DFT results

revPBE+D3(BJ) run on ordered In₀.₅Al₀.₅P₀.₅Sb₀.₅ (space group #25), biaxial ε∥ = -1%, (001) plane finished: volume = 26 Å³/atom
PET-OMat-S (machine-learned potential) run on ordered LaAl₁.₅In₀.₅ (space group #25) finished: shear modulus (Hill average) = 34.95 GPa, Young's modulus (Hill average) = 85.86 GPa
GGA-PBEsol run on RbScTi2O6 (space group I-42m), at 5 GPa finished: volume = 11 Å³/atom
GGA-PBEsol run on ordered Hf₀.₂₅Zr₀.₅Ti₀.₂₅O₂ (space group #35), biaxial ε∥ = -1.5%, (001) plane finished: hole mass (harmonic mean over directions) = 1.944 m_e, energy relative to the unstrained cell = 6.546 meV/atom, mean in-plane stress, positive in tension = -5.593 GPa
r²SCAN run on VAsBr (space group Cmmm) (remark: doubtful: it includes the strain energy of another functional's geometry) finished: formation energy = -0.5 eV/atom
GGA-PBEsol run on Cr₆PAs₅ (space group #155) finished: magnetic moment = 1.1 μB/atom
SCAN run on ScLaB₂O₆ (space group #148), [112̄0] axis strained uniaxially by +1.5% finished: energy relative to the unstrained cell = 1.268 meV/atom, uniaxial stress, positive in tension = 2.494 GPa
GGA-PBE run on ordered Si₀.₅Ge₀.₂₅Sn₀.₂₅ (space group #156), [112̄0] axis strained uniaxially by +2.25% finished: volume = 25 Å³/atom